First-principles data

According to HSE06 + SOC, GaAs1−xSbx (x = 0.625)/Ge1−xSnx (x = 0.03125) on a (110) GaAs0.6875Sb0.3125 substrate (remark: this method failed a lab check: barrier for electrons) has a conduction band offset ΔE_c (positive if lower in GaAs0.375Sb0.625) of -0.504 eV.